DFT results

At the DFT-HSE06 level, the (10-10) surface of LaRh2 in P63/mmc (9.3 Å film) (remark: doubtful: it includes the strain energy of another functional's geometry) shows a surface energy of 1.4 J/m2.

At the WC level, the (110) surface plane of orthorhombic Ag2 Au6 Ge1 in Cmmm (d$_{slab}$ = 13.8 Å) (remark: doubtful: it includes the strain energy of another functional's geometry) shows a surface energy of 0.9 J/m2.

At the HSE03 level, the (11-20) surface plane of rhombohedral Al1 Sr1 in R-3m (d$_{slab}$ = 4.5 Å) (remark: doubtful: it includes the strain energy of another functional's geometry) shows a surface energy of 0.7 J/m2.

At the EAM (force field) level, the (10-11) surface plane of rhombohedral Mo6 Ni7 in R-3m (d$_{slab}$ = 4.0 Å) shows a surface energy of 2.3 J/m2.

At the HISS level, the (100) surface of YFe2BSi in I4mm (7.4 Å film) (remark: doubtful: it includes the strain energy of another functional's geometry) shows a surface energy of 1.7 J/m2.

According to DFT-r2SCAN, the (110) surface plane of orthorhombic P1 Rb1 S3 in Immm (d$_{slab}$ = 21.4 Å) has a surface energy of 0.1 J/m2.

According to PET-OMat-S (machine-learned potential), the (010) surface plane of orthorhombic Co5 Fe1 Zr6 in Cmmm (d$_{slab}$ = 6.7 Å) has a surface energy of 1.5 J/m2.

At the DFT-r2SCAN level, the (110) surface plane of tetragonal N2 Y1 Zr1 in P4/mmm (d$_{slab}$ = 4.7 Å) shows a surface energy of 1.3 J/m2.

According to DFT-PBEsol, the (11-20) surface of CaAlSiH in P3m1 (10.3 Å film) has a surface energy of 1.1 J/m2.

At the MACE-MPA-0 (machine-learned potential) level, the (110) surface plane of cubic Co2 Sc1 Ti1 in Fm-3m (d$_{slab}$ = 4.3 Å) shows a surface energy of 1.4 J/m2.

At the DFT-PBEsol level, the (10-10) surface plane of hexagonal Al3 Hf2 Ru1 in P6$_{3}$/mmc (d$_{slab}$ = 4.5 Å) shows a surface energy of 1.9 J/m2.

According to HSE12, the (110) surface plane of tetragonal Fe1 Sc5 Zn4 in P4/mmm (d$_{slab}$ = 4.6 Å) (remark: doubtful: it includes the strain energy of another functional's geometry) has a surface energy of 1.6 J/m2.

At the DFT-r2SCAN level, the (001) surface plane of monoclinic strontium molybdate (SrMoO$_{4}$) in P2$_{1}$/c (d$_{slab}$ = 3.5 Å) shows a surface energy of 0.4 J/m2.

At the PET-OMAD-S (machine-learned potential) level, the (11-20) surface of Cs2Y2S3Te in P3m1 (4.1 Å film) shows a surface energy of 0.4 J/m2.

According to MACE-MPA-0 (machine-learned potential), the (11-20) surface plane of hexagonal Be2 Hf1 in P6/mmm (d$_{slab}$ = 7.5 Å) has a surface energy of 2.1 J/m2.

At the WC level, the (11-20) surface plane of rhombohedral La1 Na1 Se2 in R-3m (d$_{slab}$ = 13.0 Å) (remark: doubtful: it includes the strain energy of another functional's geometry) shows a surface energy of 0.7 J/m2.

According to DFT-PBEsol, the (110) surface plane of tetragonal Au1 Ga1 Zn4 in P4/mmm (d$_{slab}$ = 7.3 Å) has a surface energy of 0.6 J/m2.

At the DFT-PBEsol level, the (100) surface plane of orthorhombic Hf2 Ir1 Si2 in Immm (d$_{slab}$ = 5.6 Å) shows a surface energy of 2.6 J/m2.

According to BEEF-vdW, the (001) surface plane of monoclinic K1 O3 Tc1 in P2$_{1}$/m (d$_{slab}$ = 19.6 Å) (remark: doubtful: it includes the strain energy of another functional's geometry) has a surface energy of 0.2 J/m2.

According to DFT-HSE06, the (001) surface of CmAs in Fm-3m (5.8 Å film) (remark: doubtful: it includes the strain energy of another functional's geometry) has a surface energy of 0.6 J/m2.

At the PET-OMat-S (machine-learned potential) level, the (100) surface plane of monoclinic Cu1 S1 Sc1 Se1 in C2/m (d$_{slab}$ = 12.4 Å) shows a surface energy of 0.3 J/m2.

According to PET-OMat-S (machine-learned potential), the (10-11) surface plane of hexagonal Co5 Ge3 in P6$_{3}$/mcm (d$_{slab}$ = 9.3 Å) has a surface energy of 1.5 J/m2.

At the SevenNet-0 (machine-learned potential) level, the (101) surface plane of tetragonal B1 Ir4 Mg2 Sc2 in I4/mmm (d$_{slab}$ = 9.4 Å) shows a surface energy of 1.3 J/m2.

According to DFT-PBEsol, the (001) surface of Sn3AsTe2 in C2/m (19.7 Å film) has a surface energy of 0.3 J/m2.

At the DFT-r2SCAN level, the (10-11) surface plane of rhombohedral Au2 C1 Ti2 in R-3m (d$_{slab}$ = 7.9 Å) shows a surface energy of 1.7 J/m2.

At the HISS level, the (001) surface plane of α-spodumene (LiAlSi$_{2}$O$_{6}$) (d$_{slab}$ = 7.4 Å) (remark: doubtful: it includes the strain energy of another functional's geometry) shows a surface energy of 1.6 J/m2.

At the DFT-HSE06 level, the (11-20) surface plane of hexagonal As1 C2 P1 Ti4 in P-6m2 (d$_{slab}$ = 6.3 Å) (remark: doubtful: it includes the strain energy of another functional's geometry) shows a surface energy of 2.3 J/m2.

According to r2SCAN+SOC, the (110) surface of PdAu3In in Cmcm (8.0 Å film) (remark: doubtful: it includes the strain energy of another functional's geometry) has a surface energy of 1.2 J/m2.

According to r2SCAN+rVV10, the (100) surface plane of monoclinic C1 N1 Nb1 Ti1 in C2/m (d$_{slab}$ = 8.7 Å) has a surface energy of 1.8 J/m2.

According to DFT-r2SCAN, the (100) surface of LaIr2GaGe in P4/nmm (10.5 Å film) has a surface energy of 1.4 J/m2.

According to DFT-PBEsol, the (100) surface plane of orthorhombic B4 La3 in Immm (d$_{slab}$ = 4.8 Å) has a surface energy of 1.6 J/m2.

According to PET-OMat-S (machine-learned potential), the (001) surface plane of tetragonal Ag1 Sr8 in I4/mmm (d$_{slab}$ = 8.8 Å) has a surface energy of 0.3 J/m2.